Simulation summary

vdW-DF-cx predicts that S4Se2TiV2 (P-3m1, trigonal) (on the lattice of TiSn2S4Se2) has a density of states within about 0.2 eV of the Fermi level of 0.756 states/eV per atom, a spin polarisation near the Fermi level of 82.21 % and a largest spin moment on one atom of 1.491 μB.
r²SCAN+rVV10 gives Mo2ReSe2Te4 (P-6m2, hexagonal) a density of states within about 0.2 eV of the Fermi level of 0.232 states/eV per atom.
r²SCAN+SOC gives BaN3V (Cmcm, orthorhombic) (at 8 GPa) a density of states within about 0.2 eV of the Fermi level of 0.153 states/eV per atom.
PBEsol predicts that Mn2Sb2Yb (P-3m1, trigonal) (remark: doubtful) has a density of states within about 0.2 eV of the Fermi level of 0.999 states/eV per atom.
r2SCAN gives P2Ru2Y (I4/mmm, tetragonal) (+3.38% shear strain between [100] and [001]) a density of states within about 0.2 eV of the Fermi level of 0.353 states/eV per atom, an energy relative to the unstrained cell of 5.142 meV/atom and a shear stress of 3.116 GPa.
OFR2 gives Fe2Co (I4/mmm) (at 12 GPa) a density of states within about 0.2 eV of the Fermi level of 0.474 states/eV per atom, a mean Fermi velocity of 4.780 10⁵ m/s, a spin polarisation near the Fermi level of -44.35 % and a largest spin moment on one atom of 2.625 μB.
LDA predicts that V5RhZn2 (P-4m2) has a density of states within about 0.2 eV of the Fermi level of 1.258 states/eV per atom.
rev-vdW-DF2 predicts that AuBi4In3 (I-42m, tetragonal) (on the lattice of In3AuSb4) has a density of states within about 0.2 eV of the Fermi level of 0.466 states/eV per atom.